monoclinic Cd$_{3}$Sn$_{3}$Se$_{2}$Te$_{4}$ in Cm | rev-vdW-DF2 | electronic density of states near the Fermi level (within about 0.4 eV): 0.219 states/eV per atom
TiCr2AlC2 in P63/mmc, at 10 GPa | PBEsol | electronic density of states near the Fermi level (within about 0.4 eV): 0.686 states/eV per atom | spin polarization around the Fermi energy: 3.33 % | maximum spin magnetic moment on a single atom: 0.179 μ_B
monoclinic TaZr$_{3}$Se$_{8}$ in C2/m | GFN1-xTB (tight binding) (remark: doubtful: it relaxed to a cell whose proportions differ from the given one's by over 8%) | electronic density of states near the Fermi level (within about 0.4 eV): 0.645 states/eV per atom | configurational energy (R-3m ordering taken as zero): -0.313 meV/atom
orthorhombic W$_{5}$V$_{7}$ in Cmmm | r²SCAN | electronic density of states near the Fermi level (within about 0.4 eV): 1.017 states/eV per atom
tetragonal GaInNi$_{6}$N in I-4m2 | PBEsol | electronic density of states near the Fermi level (within about 0.4 eV): 0.635 states/eV per atom
monoclinic Cu$_{3}$PbO$_{4}$ in Pc | LDA | electronic density of states near the Fermi level (within about 0.4 eV): 0.781 states/eV per atom | maximum spin magnetic moment on a single atom: 0.002 μ_B
monoclinic SnCr$_{3}$O$_{8}$ in P2 | r²SCAN | electronic density of states near the Fermi level (within about 0.4 eV): 0.355 states/eV per atom | spin polarization around the Fermi energy: 100 % | maximum spin magnetic moment on a single atom: 2.372 μ_B
rhombohedral BiIn$_{3}$Ag$_{8}$ in R3m | HSEsol (remark: doubtful: the k-mesh, or the interpolation on it, may be too coarse) | electronic density of states near the Fermi level (within about 0.4 eV): 0.238 states/eV per atom
MoWB4 in R-3m, R-3m order with 14% unlike pairs | vdW-DF-C09 | electronic density of states near the Fermi level (within about 0.4 eV): 0.287 states/eV per atom
monoclinic Ag$_{2}$AsF$_{8}$ in C2/m, fixed Ag$_{2}$SbF$_{8}$ cell | rev-vdW-DF2 | electronic density of states near the Fermi level (within about 0.4 eV): 0.276 states/eV per atom
orthorhombic RuUB$_{4}$ in Cmmm, under uniaxial strain of +2% in the [001] direction | HSE06 | electronic density of states near the Fermi level (within about 0.4 eV): 0.328 states/eV per atom
monoclinic Cu$_{2}$SiTe$_{3}$ in Cm, atomic ordering with Cm symmetry | LDA | electronic density of states near the Fermi level (within about 0.4 eV): 0.345 states/eV per atom
CoPt2Ni9 in P4/mmm | PBEsol | electronic density of states near the Fermi level (within about 0.4 eV): 1.448 states/eV per atom | spin polarization around the Fermi energy: -56.60 % | maximum spin magnetic moment on a single atom: 1.790 μ_B
triclinic Al$_{9}$Ag$_{2}$Cu$_{4}$ in P-1 | SCAN+rVV10 | electronic density of states near the Fermi level (within about 0.4 eV): 0.300 states/eV per atom
monoclinic Ga$_{5}$NiCoLa in C2/c | r²SCAN | electronic density of states near the Fermi level (within about 0.4 eV): 0.388 states/eV per atom | configurational energy (Imm2 ordering taken as zero): -1.065 meV/atom
tetragonal Cu$_{4}$Pd in P4$_{2}$/m, +2.4% isotropic strain within the (001) plane | HSE06 | electronic density of states near the Fermi level (within about 0.4 eV): 0.214 states/eV per atom
trigonal Si$_{9}$C$_{7}$ in P3m1 | HSE06 | electronic density of states near the Fermi level (within about 0.4 eV): 0.147 states/eV per atom
hexagonal Sn$_{2}$AuNi$_{3}$ in P6$_{3}$/mmc | mBEEF (remark: doubtful) | electronic density of states near the Fermi level (within about 0.4 eV): 0.509 states/eV per atom
orthorhombic Al$_{10}$NiCo$_{3}$Ti$_{2}$ in Amm2, under uniaxial strain of -0.8% in the [010] direction | PBEsol | electronic density of states near the Fermi level (within about 0.4 eV): 0.453 states/eV per atom | energy difference ΔE with respect to the unstrained lattice: 0.645 meV/atom | uniaxial stress (tension positive): -2.042 GPa
monoclinic ScY$_{5}$Sb$_{6}$ in C2/m, +1.5% isotropic strain within the (001) plane | HLE17 | electronic density of states near the Fermi level (within about 0.4 eV): 0.126 states/eV per atom
trigonal InZn$_{6}$SrBa in P-3m1, P-3m1 configuration, 100% heteroatomic pairs | vdW-DF3-opt1 | electronic density of states near the Fermi level (within about 0.4 eV): 0.491 states/eV per atom
orthorhombic Sn$_{3}$Cu$_{7}$Pd$_{2}$ in Imm2 | HISS | electronic density of states near the Fermi level (within about 0.4 eV): 0.236 states/eV per atom
cubic tin ditelluride in Pa-3, -1.5% isotropic strain within the (111) plane | r2SCAN+SOC (remark: doubtful) | electronic density of states near the Fermi level (within about 0.4 eV): 0.468 states/eV per atom
trigonal Al$_{3}$Ti$_{9}$C$_{2}$N in P-3m1, -2.4% isotropic strain within the (10-10) plane | LDA | electronic density of states near the Fermi level (within about 0.4 eV): 0.747 states/eV per atom